[r2SCAN+rVV10] stannite ZnCu₂GeTe₄, niobium on the germanium site, sublattice concentration 1/5 (remark: doubtful: it includes the strain energy of another functional's geometry): substitution energy = 0.21 eV